SnSe, ultrathin sheet, -1% biaxial strain in its plane; r2SCAN (remark: doubtful: it relaxed to a cell whose proportions differ from the given one's by over 8%); CBM effective mass: 0.19 m_0